We ran DD-PBE0 on HSE06 geometries on a missing Al atom next to a C atom occupying an Al lattice site in α-alumina (charge +1, spin 3/2, about C1 symmetry, nucleus: O with 3 Al at 1.87 to 1.94 Å, 9.38 Å from the atom with the most spin, mean of 2 alike) (remark: a state with opposed spins is lower; the ground state is unsure) and found that its isotropic part of the ¹⁷O hyperfine tensor is -18.4 MHz, its ¹⁷O dipolar hyperfine coupling T (A∥ = a_iso + 2T) is -42.1 MHz, its ¹⁷O quadrupole coupling constant is -13.9 MHz and its atomic spin population (Voronoi partitioning) is 0.818 electrons.

When Li in an interstitial position next to an In atom occupying a Hf lattice site in monoclinic hafnium oxide (space group No. 14) (charge -1, spin 1/2, about C1 symmetry, nucleus: O with 4 Hf at 2.14 to 2.24 Å, 3.84 Å from the atom with the most spin) is calculated with HSE06 (remark: this charge is never the stable one), the isotropic part of the ¹⁷O hyperfine tensor is -2.30 MHz, the ¹⁷O dipolar hyperfine coupling T (A∥ = a_iso + 2T) is -3.39 MHz, the ¹⁷O quadrupole coupling constant is -0.77 MHz, the η is 0.22, the atomic spin population (Voronoi partitioning) is 0.042 electrons and the p-projected spin magnetization within the atom's PAW sphere is 0.011 electrons.

When a Sc atom occupying a Zr lattice site in m-zirconia (charge +1, spin 1, about C1 symmetry, nucleus: O with 2 Zr at 2.04 to 2.08 Å and 1 Sc at 2.17 Å, 2.57 Å from the atom with the most spin) is calculated with HSE06 (remark: a lower, rearranged state exists), the isotropic part of the ¹⁷O hyperfine tensor is -7.03 MHz, the ¹⁷O dipolar hyperfine coupling T (A∥ = a_iso + 2T) is -6.77 MHz, the ¹⁷O quadrupole coupling constant is -1.42 MHz, the η is 0.67, the atomic spin population (Voronoi partitioning) is 0.080 electrons and the l = 0 projected spin population in the atom's PAW sphere is 0.002 electrons.

We ran HSE06 on a Rh atom occupying a Ge lattice site in rutile germanium dioxide (space group No. 136) (charge +1, spin 1, about D2h symmetry, nucleus: O with 2 Ge at 1.89 to 1.95 Å and 1 Rh at 1.91 Å, 1.91 Å from the atom with the most spin, mean of 4 alike) and found that its isotropic part of the ¹⁷O hyperfine tensor is -8.11 MHz, its ¹⁷O dipolar hyperfine coupling T (A∥ = a_iso + 2T) is -14.0 MHz, its ¹⁷O quadrupole coupling constant is 5.38 MHz, its η is 0.41, its atomic spin population (Voronoi partitioning) is 0.153 electrons and its l = 0 projected spin population in the atom's PAW sphere is 0.003 electrons.

When a P atom occupying a Si lattice site next to a N atom occupying an O lattice site in hafnon (hafnium silicate) (charge +1, spin 1/2, about Cs symmetry, nucleus: O with 1 Si at 1.63 Å and 2 Hf at 2.11 to 2.31 Å, 2.8 Å from the atom with the most spin, mean of 2 alike) is calculated with PBEsol on HSE06 geometries, the isotropic part of the ¹⁷O hyperfine tensor is -5.96 MHz, the ¹⁷O dipolar hyperfine coupling T (A∥ = a_iso + 2T) is -5.63 MHz and the atomic spin population (Voronoi partitioning) is 0.034 electrons.

When a Mn atom occupying a Zn lattice site in wurtzite zinc oxide (charge 0, spin 5/2, about C3v symmetry, nucleus: O with 3 Zn at 1.96 to 1.97 Å and 1 Mn at 2.04 Å, 2.04 Å from the atom with the most spin) is calculated with DD-PBE0 on HSE06 geometries, the isotropic part of the ¹⁷O hyperfine tensor is -6.65 MHz, the ¹⁷O dipolar hyperfine coupling T (A∥ = a_iso + 2T) is -0.62 MHz, the ¹⁷O quadrupole coupling constant is 1.45 MHz and the atomic spin population (Voronoi partitioning) is 0.076 electrons.

When a W atom occupying a Sn lattice site in tetragonal rutile tin dioxide (charge +1, spin 1/2, about D2h symmetry, nucleus: O with 1 W at 1.95 Å and 2 Sn at 2.15 Å, 1.95 Å from the atom with the most spin, mean of 2 alike) is calculated with DD-PBE0 on HSE06 geometries (remark: sensitive to the k-mesh), the isotropic part of the ¹⁷O hyperfine tensor is 2.11 MHz, the ¹⁷O dipolar hyperfine coupling T (A∥ = a_iso + 2T) is 1.29 MHz, the ¹⁷O quadrupole coupling constant is 3.96 MHz and the atomic spin population (Voronoi partitioning) is -0.004 electrons.

When Hf on Si's site next to N on O's site in α-quartz SiO2 (space group P3221) (charge +1, spin 1, about C1 symmetry, nucleus: O with 1 Si at 1.62 Å and 1 Hf at 1.91 Å, 2.73 Å from the atom with the most spin) is calculated with HSE06, the isotropic part of the ¹⁷O hyperfine tensor is -6.16 MHz, the ¹⁷O dipolar hyperfine coupling T (A∥ = a_iso + 2T) is -3.36 MHz, the ¹⁷O quadrupole coupling constant is -2.61 MHz, the η is 0.26, the atomic spin population (Voronoi partitioning) is 0.038 electrons and the l = 0 projected spin population in the atom's PAW sphere is 0.002 electrons.

We ran DD-PBE0 on HSE06 geometries on Li in an interstitial position next to a Fe atom occupying a Ga lattice site in monoclinic gallium oxide (charge +1, spin 5/2, on the Ga site with 6 O at a mean 2.00 Å, about C1 symmetry, nucleus: O with 3 Ga at 1.86 to 2.11 Å and 1 Fe at 2.05 Å, 2.05 Å from the atom with the most spin) and found that its isotropic part of the ¹⁷O hyperfine tensor is -10.1 MHz, its ¹⁷O dipolar hyperfine coupling T (A∥ = a_iso + 2T) is -2.87 MHz, its ¹⁷O quadrupole coupling constant is -2.67 MHz and its atomic spin population (Voronoi partitioning) is 0.087 electrons.

We ran DD-PBE0 on HSE06 geometries on a W atom occupying a Hf lattice site next to a Ga atom occupying a Hf lattice site in HfZrO4 (HZO) (space group No. 7) (polar orthorhombic phase, Hf and Zr in alternate (001) planes, charge -2, spin 3/2, about C1 symmetry, nucleus: O with 1 Zr at 2.11 Å, 1 Hf at 2.12 Å and 1 W at 2.12 Å, 2.12 Å from the atom with the most spin) and found that its isotropic part of the ¹⁷O hyperfine tensor is 1.20 MHz, its ¹⁷O dipolar hyperfine coupling T (A∥ = a_iso + 2T) is 1.55 MHz and its atomic spin population (Voronoi partitioning) is 0.092 electrons.

We ran PBEsol on HSE06 geometries on a Cr atom occupying a La lattice site in A-type lanthanum oxide (charge -2, spin 5/2, about C1 symmetry, nucleus: O with 5 La at 2.42 to 2.80 Å, 3.0 Å from the atom with the most spin) (remark: this charge is never the stable one; the ground state is unsure) and found that its isotropic part of the ¹⁷O hyperfine tensor is -5.03 MHz, its ¹⁷O dipolar hyperfine coupling T (A∥ = a_iso + 2T) is -1.32 MHz, its ¹⁷O quadrupole coupling constant is 0.72 MHz and its atomic spin population (Voronoi partitioning) is 0.065 electrons.

We ran r2SCAN on HSE06 geometries on an Ir atom occupying an In lattice site in bixbyite indium oxide (charge +3, spin 3/2, on the In site with 6 O at a mean 2.18 Å, about S6 symmetry, nucleus: O with 4 In at 2.09 to 2.29 Å, 4.02 Å from the atom with the most spin, mean of 6 alike) (remark: in a test radical the isotropic part was over 25% off the all-electron value) and found that its isotropic part of the ¹⁷O hyperfine tensor is -3.48 MHz and its ¹⁷O dipolar hyperfine coupling T (A∥ = a_iso + 2T) is -1.36 MHz.